{"formula": "Mg2SeI2", "sg": "R-3m", "case": "ultrathin sheet, N = 3 layers", "xc": "r2SCAN+rVV10", "ionization potential [eV]": 6.4}
{"formula": "La5Sn3Cl", "sg": "P63/mcm", "case": "C substituting for Cl, 1 in 4", "xc": "GGA-PBEsol", "density of states within about 0.4 eV of the Fermi level [states/eV per atom]": 0.790}
{"formula": "Mg4Au3Bi", "sg": "R-3m", "xc": "MACE-MPA-0 (machine-learned potential)", "shear modulus (Hill average) [GPa]": 15.63, "Young's modulus (Hill average) [GPa]": 42.93, "elastic constant C11 [GPa]": 102.7, "elastic constant C12 [GPa]": 49.17, "elastic constant C13 [GPa]": 37.85, "elastic constant C33 [GPa]": 67.11}
{"formula": "Sc4Zn3Al", "sg": "R-3m", "case": "neutral Sc vacancy (14-fold site), 32-atom cell", "xc": "HSE", "density of states within about 0.4 eV of the Fermi level [states/eV per atom]": 0.545}